Simulation summary

## hexagonal trilithium antimonide, +1.2% biaxial strain parallel to (0001)
rSCAN results
calculated band gap: 0.86 eV
measured: Li3Sb (hexagonal, P63/mmc): band gap 1.0 eV (n-type)

## Pb2ZnCa4 (R-3m)
PET-MAD-S 1.6 (machine-learned potential) results
shear modulus (Hill average): 24.41 GPa
Young's modulus (Hill average): 58.37 GPa
elastic constant C11: 65.11 GPa
elastic constant C12: 15.99 GPa
elastic constant C13: 14.66 GPa
elastic constant C33: 66.80 GPa

## In2Sc2YN5 (Immm)
PBEsol results
volume: 12.4 Å³/atom

## V4CrMn (P4/mmm), +1.2% biaxial strain in the (100) plane
LDA results
density of states within about 0.2 eV of the Fermi level: 0.799 states/eV per atom
energy relative to the unstrained cell: 4.415 meV/atom
mean in-plane stress, positive in tension: 5.258 GPa

## neptunium(III) chloride (NpCl3) (P63/m), uniaxial strain ε = +0.5% along [0001]
HSE06 results
largest spin moment on one atom: 3.948 μB

## MnY2S4 (Fd-3m), uniaxial ε_[001] = +3%, ε⊥ = 0
PBEsol results
hole mass (harmonic mean over directions): 0.445 m_e
largest spin moment on one atom: 4.262 μB
magnetocrystalline anisotropy (positive for an easy axis): -0.001 meV/atom
magnetocrystalline anisotropy per volume (positive for an easy axis): -0.004 MJ/m³
orbital moment of the most magnetic element: 0.003 μB
energy relative to the unstrained cell: 5.931 meV/atom

## In3VTi4 (I4/mmm), uniaxial ε_[100] = +3%, ε⊥ = 0
HSE06 results
calculated band gap: 0.00 eV

## Cu4Si2SeSTe4 (Cm)
PET-OMAD-S (machine-learned potential) results
lowest optical phonon at the zone centre (negative if imaginary): 38.50 cm⁻¹

## PbSi6CGe6 (Cm), +1% biaxial strain parallel to (001)
PBEsol results
volume: 20.6 Å³/atom

## Ti2Ru7 (Fmmm), +1.5% uniaxial strain along [001], other dimensions held
CHGNet 0.3.0 (machine-learned potential) results
energy relative to the unstrained cell: 3.024 meV/atom
uniaxial stress, positive in tension: 4.343 GPa

## Rh2MnZr (P4/mmm)
PBEsol+DMFT results
largest lasting moment of a d shell in the paramagnet: 3.778 μB
largest instantaneous moment of a d shell: 3.902 μB

## Cu4ScAs2 (P42/mnm)
LAK results
density of states within about 0.4 eV of the Fermi level: 0.286 states/eV per atom